Simulation summary

At the LDA level, Cs3AgBr4 (Pm-3m) (remark: doubtful: the cell and its end members may not have kept one structure) shows an energy of mixing from AgBr and CsBr in the Fm-3m structure of 204.5 meV/atom.